First-principles data

formula & space group & functional & average nearest-neighbor distance around Al (CN = 2) [Å] & average nearest-neighbor distance around Ga (CN = 2) [Å] \\
\hline
La₄Al₃Ga & C2/m & r²SCAN & 2.726 & 2.730 \\
Al2Ga2N3P & Pm & r²SCAN & 1.902 & 2.014 \\